formula; symmetry; expt.; theory; remark; heat of formation [eV per atom]
AuV2C; R3m, #160; -; PBEsol; -; -0.44
GaInF6; R-3, #148; -; PBEsol; -; -2.58
InPd2Pt2; Immm, #71; -; r²SCAN+D3(BJ); -; -0.30
Pt2RuV; P4/mmm, #123; -; r²SCAN+rVV10; doubtful; -0.44
TiSi5C6; P3m1, #156; -; PBEsol; -; -0.20
W3Ta2C5; Amm2, #38; -; AM05; doubtful: it includes the strain energy of another functional's geometry; -0.20
GeSi6C; P3m1, #156; -; PBEsol; -; 0.25
Sn4Pb2SiC; I-4; -; SG4; -; 0.44
RbLaO2; P63/mmc; -; r²SCAN+D4; -; -2.86
CsCaLaBr6; P312; -; r2SCAN; -; -2.37
WTiSSe3; P3m1, #156; -; PBEsol; doubtful: it includes the strain energy of another functional's geometry; -0.85
NaFeO3; R-3c; -; PBEsol; not the ground state; -1.23
Hf2ScLuGe8; Cm, #8; -; BEEF-vdW; -; -0.47
TaGaSCl4; C2; -; rVV10; -; -1.28
In2AlAg3Zr6; Cmmm, #65; -; PBEsol; -; -0.26
Cd3PbSn2S6; Pm; -; PBEsol; -; -0.51
antifluorite Na2S; Fm-3m, #225; formation enthalpy = -372 kJ/mol (cubic, 298 K); LDA; -; -1.16
VWS2Se2; P3m1, #156; -; r2SCAN; doubtful: it includes the strain energy of another functional's geometry; -0.85
HfZr3Pt2; P4mm; -; PET-OMAD-S (machine-learned potential); -; -0.72
AlInCuLiTe4; I-4, #82; -; PET-MAD-S 1.6+D3(BJ) (machine-learned potential); -; -0.59
La4Se3O; Pm-3m, #221; -; r2SCAN; -; -2.23
Sn2CdPbSe4; Pmmm, #47; -; PBEsol; -; -0.47
IrSbSe; Pmn21, #31; -; BEEF-vdW; -; -0.39
PdZr2Sb3; P-4m2, #115; -; AM05; -; -0.65